{"compound": "reaction Ru(C2H5)Cp(CO)2* + O* → Ru(CH3CH)Cp(CO)2* + OH* on Ru(10-11)", "method": "harmonic transition-state theory on optB88-vdW//rev-vdW-DF2", "remark": "the same calculation in rev-vdW-DF2 missed its lab check on barriers", "log10 of the forward rate constant in s⁻¹ (200 °C, per site at unit coverages)": -2.4, "log10 of the forward rate constant in s⁻¹ (300 °C, per site at unit coverages)": 0.2, "log10 of the forward rate constant in s⁻¹ (400 °C, per site at unit coverages)": 2.1, "log10 of the backward rate constant in s⁻¹ (300 °C, per site at unit coverages)": -8.0}